{"formula": "cubic perovskite NbSrO₃", "sg": "Pm-3m", "case": "+2.4% biaxial strain parallel to (001), zero out-of-plane strain", "xc": "WC", "remark": "doubtful: it includes the strain energy of another functional's geometry", "energy relative to the unstrained cell [meV/atom]": 39.89}
{"formula": "rhombohedral Al₂GaScO₆", "sg": "R3", "case": "under biaxial strain of +3% in the (0001) plane", "xc": "PBEsol", "energy relative to the unstrained cell [meV/atom]": 23.04, "mean in-plane stress, positive in tension [GPa]": 12.33}
{"formula": "monoclinic Sn₃SiO₈", "sg": "P2", "case": "uniaxial ε_[100] = +3%, ε_⊥ = 0", "xc": "rigid-ion Morse (force field)", "energy relative to the unstrained cell [meV/atom]": 9.781, "uniaxial stress, positive in tension [GPa]": 9.362}
{"formula": "SrBaZr2O6", "sg": "P4/mmm", "case": "+1.5% uniaxial strain along [100]", "xc": "r2SCAN", "energy relative to the unstrained cell [meV/atom]": 2.739, "uniaxial stress, positive in tension [GPa]": 4.146}
{"formula": "tetragonal BST 50/50 (BaSrTi₂O₆)", "sg": "P4mm", "case": "uniaxial strain ε = -1.2% along [100]", "xc": "PET-OMAD-S (machine-learned potential)", "energy relative to the unstrained cell [meV/atom]": 1.379, "uniaxial stress, positive in tension [GPa]": -2.970}
{"formula": "MoWS₄", "case": "nanosheet, uniaxially strained in-plane by +1%, normal to a shortest lattice vector", "xc": "MACE-MPA-0 (machine-learned potential)", "energy relative to the unstrained cell [meV/atom]": 1.281, "uniaxial stress, positive in tension [N/m]": 1.393}
{"formula": "NiAs-type molybdenum mononitride", "sg": "P6₃/mmc", "case": "uniaxial strain ε = +2% along [11-20]", "xc": "MACE-MPA-0 (machine-learned potential)", "energy relative to the unstrained cell [meV/atom]": 5.984, "uniaxial stress, positive in tension [GPa]": 9.359}
{"formula": "Pb4SSe3", "sg": "R-3m", "case": "+2% uniaxial strain along [11-20], other dimensions held", "xc": "SevenNet-0 (machine-learned potential)", "energy relative to the unstrained cell [meV/atom]": 2.405, "uniaxial stress, positive in tension [GPa]": 1.282}
{"formula": "monoclinic Zr₃Hf₃N₄", "sg": "C2/m", "case": "uniaxial strain ε = +3% along [001]", "xc": "PET-OMAD-S (machine-learned potential)", "energy relative to the unstrained cell [meV/atom]": 10.71, "uniaxial stress, positive in tension [GPa]": 8.174}
{"formula": "monoclinic NiPd₂PtSi₄", "sg": "Pm", "case": "under biaxial strain of -0.75% in the (001) plane", "xc": "MACE-MPA-0 (machine-learned potential)", "energy relative to the unstrained cell [meV/atom]": 1.136, "mean in-plane stress, positive in tension [GPa]": -1.706}
{"formula": "orthorhombic MgCaAsI", "sg": "Pmm2", "case": "under biaxial strain of +1% in the (001) plane", "xc": "PBE+D3(BJ)", "energy relative to the unstrained cell [meV/atom]": 0.685, "mean in-plane stress, positive in tension [GPa]": 0.259}
{"formula": "tetragonal TiCa₂GeN₄", "sg": "I-4", "case": "uniaxial strain ε = -2% along [100]", "xc": "PET-OMAD-S+D3(BJ) (machine-learned potential)", "energy relative to the unstrained cell [meV/atom]": -6.484, "uniaxial stress, positive in tension [GPa]": -1.836}
{"formula": "rhombohedral AlGaO₃", "sg": "R32", "case": "under biaxial strain of +2% in the (0001) plane", "xc": "PBEsol", "energy relative to the unstrained cell [meV/atom]": 10.80, "mean in-plane stress, positive in tension [GPa]": 9.550}
{"formula": "beta-K2SO4-type dibarium silicate", "case": "under biaxial strain of -1.5% in the (010) plane", "xc": "PET-OMAD-S (machine-learned potential)", "energy relative to the unstrained cell [meV/atom]": 3.347, "mean in-plane stress, positive in tension [GPa]": -2.353}
{"formula": "Ta3Nb4VN8", "sg": "Cm", "case": "-1.2% biaxial strain in the (001) plane", "xc": "SevenNet-l3i5 (machine-learned potential)", "energy relative to the unstrained cell [meV/atom]": 6.135, "mean in-plane stress, positive in tension [GPa]": -7.673}
{"formula": "trigonal Zn₅MgO₆", "sg": "P3m1", "case": "under biaxial strain of +1% in the (0001) plane", "xc": "CHGNet 0.3.0+D3(BJ) (machine-learned potential)", "energy relative to the unstrained cell [meV/atom]": 1.295, "mean in-plane stress, positive in tension [GPa]": 1.690}
{"formula": "monoclinic Cd₄MgO₅", "sg": "Cm", "case": "uniaxial strain ε = +1% along [010]", "xc": "PET-OMAD-S+D3(BJ) (machine-learned potential)", "energy relative to the unstrained cell [meV/atom]": 0.245, "uniaxial stress, positive in tension [GPa]": 0.505}
{"formula": "Ta3NbC4", "sg": "Cmmm", "case": "+1% biaxial strain in the (001) plane", "xc": "MACE-MPA-0 (machine-learned potential)", "energy relative to the unstrained cell [meV/atom]": 4.718, "mean in-plane stress, positive in tension [GPa]": 6.620}
{"formula": "trigonal AlInYN₃", "sg": "P3m1", "case": "under biaxial strain of -2% in the (0001) plane", "xc": "PBEsol", "energy relative to the unstrained cell [meV/atom]": 13.29, "mean in-plane stress, positive in tension [GPa]": -9.116}
{"formula": "orthorhombic Au₃K₂", "sg": "Immm", "case": "under biaxial strain of +3.6% in the (001) plane", "xc": "PET-MAD-S 1.6 (machine-learned potential)", "energy relative to the unstrained cell [meV/atom]": 23.79, "mean in-plane stress, positive in tension [GPa]": 3.590}
{"formula": "orthorhombic NaSi₂N₃", "sg": "Cmc2₁", "case": "shear strain of +1.12% between the [100] and [001] directions", "xc": "PBE+D3(BJ)", "energy relative to the unstrained cell [meV/atom]": 0.369, "shear stress [GPa]": 0.996}
{"formula": "calcium dichloride (CaCl₂)", "case": "nanosheet, uniaxially strained in-plane by -1.5%, normal to a shortest lattice vector", "xc": "PBEsol", "energy relative to the unstrained cell [meV/atom]": 0.825, "uniaxial stress, positive in tension [N/m]": -0.366}
{"formula": "trigonal AlInN₂", "sg": "P3m1", "case": "+4.5% biaxial strain parallel to (0001), zero out-of-plane strain", "xc": "PBEsol", "energy relative to the unstrained cell [meV/atom]": 54.24, "mean in-plane stress, positive in tension [GPa]": 13.75}
{"formula": "Mg4ZnO5", "sg": "R-3m", "case": "-1.5% uniaxial strain along [0001]", "xc": "SevenNet-0 (machine-learned potential)", "energy relative to the unstrained cell [meV/atom]": 1.630, "uniaxial stress, positive in tension [GPa]": -3.552}